DFT results

## Ga2SeS (space group R3m), +0.5% uniaxial strain along [1-100]
TASK results
calculated minimum vertical band gap: 2.386 eV

## AgGaSn2 (space group P4/mmm)
optPBE-vdW results
mean atomic volume: 23.7 Å³/atom

## trigonal Hf₃S₂Se₂Te₂ (space group P3m1), -1.5% isotropic strain within the (0001) plane
DFT-r2SCAN results
density of states N(E) averaged over approximately EF ± 0.2 eV: 0.195 states/eV per atom

## hexagonal Zr₄N₂AsSb (space group P6̄m2)
DFT-HSE06 results
E_form: -1.36 eV per atom

## orthorhombic Cd₂InPN₄ (space group Pmn2₁)
r2SCAN+D4 results
remark: doubtful
static dielectric constant κ: 11.6

## zincblende ZnSe, uniaxial strain ∥ [001]: +1.5%
SOGGA results
calculated minimum vertical band gap: 1.242 eV
experiment: ZnSe (F-43m): band gap = 2.7 eV (p-type)

## orthorhombic HfV₂O (space group Cmmm)
r2SCAN+SOC results
density of states N(E) averaged over approximately EF ± 0.2 eV: 0.708 states/eV per atom
maximum site-projected spin moment: 0.564 Bohr magnetons
largest orbital moment magnitude on any atom: 0.010 Bohr magnetons

## tetragonal CuScS₂ (space group I4̄2d), under +1.12% shear between [001] and [110]
DFT-r2SCAN results
nearest-neighbor distance averaged over all atoms: 2.353 Å
shortest Cu nearest-neighbour distance: 2.320 Å
d_max from Cu to its first coordination shell: 2.325 Å

## tetragonal PdB (space group P4/nmm)
DFT-PBEsol results
Drude ħω_p (rms average over x, y and z): 6.174 eV
unscreened plasma energy in the basal plane: 6.637 eV
bare c-axis plasma frequency ωp,c: 5.125 eV
orientation-averaged ρλ product: 10.60 10⁻¹⁶ Ω m²
ab-plane ρ × λ: 9.806 10⁻¹⁶ Ω m²
ρ × λ parallel to the c axis: 12.66 10⁻¹⁶ Ω m²

## trigonal H₂As₂ZrO₆ (space group P3̄)
DFT-r2SCAN results
hole conductivity effective mass (directional harmonic mean): 1.177 m₀

## tetragonal La₂Zn₂PSbO₂ (space group P4mm), uniaxial strain ∥ [100]: +3%, transverse dimensions constant
PET-OMAD-S (machine-learned potential) results
strain energy per atom: 6.305 meV/atom
uniaxial normal stress (compression negative): 3.095 GPa

## tetragonal LiTaN₂ (space group I4̄2d)
DFT-PBEsol results
remark: doubtful
hole conductivity effective mass (directional harmonic mean): 1.567 m₀

## rhombohedral Ba₂InRh₃O₈ (space group R3m)
PBE0-1/3 results
second-order elastic constant C44: 5.01 GPa
highest Γ-point phonon frequency of the simulation cell: 614.8 1/cm
isotropic Poisson ratio (VRH): 0.408

## cubic Sr₂TiAlO₆ (space group Fm3̄m), cell parameters taken from Sr₂ZrAlO₆
DFT-PBEsol results
bulk resistivity at room temperature: 47.7 μΩ·cm

## orthorhombic Y₄GaAs₅ (space group Imm2)
DFT-PBEsol results
min. optical phonon freq. at Γ (imag. as negative): 22.66 1/cm
average high-frequency dielectric constant: 8.993
mean long-wavelength refractive index: 2.999

## GeInSbSe (space group P3m1), on the lattice of GeGaSbSe
HSE06+D3(BJ) results
calculated minimum vertical band gap: 0.659 eV

## rhombohedral TlIO₃ (space group R3m)
DFT-HSE06 results
mean atomic volume: 19.2 Å³/atom

## tetragonal Mg₂SeS (space group P4/mmm), superlattice with a 3 + 3 repeat
PET-OMat-S (machine-learned potential) results
κl,avg (300 K): 5.145 W/(m·K)
κph(300 K) perpendicular to the c axis: 5.427 W/(m·K)
c-axis lattice thermal conductivity at 300 K: 4.579 W/(m·K)
average lattice thermal conductivity of the isotopically pure crystal at 300 K: 5.240 W/(m·K)

## trigonal WSi₅C₆ (space group P3m1)
HISS results
density of states N(E) averaged over approximately EF ± 0.4 eV: 0.116 states/eV per atom
GH: 183.0 GPa
isotropic Young's modulus in the Voigt–Reuss–Hill (VRH) scheme: 441.6 GPa
second-order elastic constant C11: 537.7 GPa
second-order elastic constant C12: 134.4 GPa
second-order elastic constant C13: 81.71 GPa

## tetragonal GaAl₃P₂Sb₂ (space group P4̄m2), uniaxial strain ∥ [001]: +2%, transverse dimensions constant
DFT-HSE06 results
calculated band gap Eg: 1.47 eV

## triclinic ZnPSe₂S (space group P1̄)
rVV10 results
mean atomic volume: 22.6 Å³/atom

## tetragonal ZrTa₂Ga₄ (space group I4/mmm)
DFT-HSE06 results
calculated band gap Eg: 0.00 eV

## triclinic BaAg₂HfSeS₃ (space group P1)
DFT-r2SCAN results
average high-frequency dielectric constant: 6.054
mean long-wavelength refractive index: 2.460

## delta-Al3Ni2 (space group P-3m1), -1% uniaxial strain along [11-20]
MACE-MPA-0 (machine-learned potential) results
mean atomic volume: 13.8 Å³/atom